According to PBEsol, orthorhombic Fe$_{3}$Ir$_{2}$Ni$_{6}$Pd (Pmm2) (-1.2% (001) biaxial strain) has a calculated E$_{g}$ of 0.00 eV. According to r²SCAN+rVV10, monoclinic MoSe$_{3}$TeTi (Cm) has a formation energy of -0.76 eV/atom. According to MACE-MPA-0 (machine-learned potential), tetragonal AlCCo$_{2}$Ru (P4/mmm) has a volume of 11.2 Å³ per atom. At the M06-SX level, SrNiCl6 (R-3) shows a calculated smallest direct gap of 2.419 eV. At the r2SCAN level, pyrochlore La$_{2}$O$_{7}$Sn$_{2}$ (shear strain of +0.75% between the [001] and [110] directions) shows an E$_{strain}$ of 0.208 meV per atom and a τ$_{shear}$ of 0.681 GPa. At the r2SCAN level, AuBi3O6 (P2/m) shows an electron effective mass m* of 1.07 m_0. According to LDA+U, rhombohedral Br$_{3}$Fe (R-3) (under 2 GPa) has a net spin moment of 0.00 Bohr magnetons per atom. According to EAM (force field), rhombohedral MoTa$_{2}$W$_{4}$ (R-3m) (remark: without LO-TO splitting) has an ω$_{max}$(Γ) of 218 cm⁻¹. According to rev-vdW-DF2, trigonal AlPSSn (P3m1) has a minimum optical phonon frequency ω$_{min}$ at the Γ point (imaginary modes negative) of 68.86 cm⁻¹. At the PBEsol0+SOC level, K2TiWN4 (I-4) shows a calculated E$_{g}$ of 3.69 eV. At the PBEsol level, orthorhombic HgO$_{4}$W (Cmcm) shows an electron effective mass m* of 0.44 m_0. According to HSE12s, rhombohedral GaNi$_{2}$PtSc$_{4}$ (R-3m) has a density of states within about 0.2 eV of the Fermi energy of 0.491 states/eV per atom. At the PBEsol level, monoclinic Al$_{3}$InLa$_{4}$ (C2/m) shows a density of states within about 0.2 eV of the Fermi energy of 0.547 states/eV per atom, a VRH shear modulus G of 33.76 GPa, a polycrystalline Young's modulus (Hill) of 84.38 GPa, a Poisson's ratio (Voigt–Reuss–Hill average) of 0.250, an isotropic aggregate V$_{P}$ of 4.127 km/s and a transverse elastic wave velocity in the polycrystal of 2.384 km/s. According to rVV10, triclinic HfSe$_{4}$Ti (P-1) has a density of states within about 0.4 eV of the Fermi energy of 0.301 states/eV per atom. According to r2SCAN, Ba4Zn6TlCdSn8 (I-42m) has a formation energy of -0.44 eV/atom. At the r2SCAN level, tetragonal CoGa$_{2}$MgSr (P4/mmm) shows a volume of 20.5 Å³ per atom.